{"compound": "Cu3AgMo2Nb2", "space_group": "P4mm", "system": "(001) plane strained biaxially by -0.8%", "method": "r2SCAN", "lattice strain perpendicular to the (001) planes [%]": 0.708}
{"compound": "ordered Hf0.5Zr0.5O2", "space_group": "P-4m2", "system": "(001) plane strained biaxially by -1.2%", "method": "PBEsol", "lattice strain perpendicular to the (001) planes [%]": 0.548}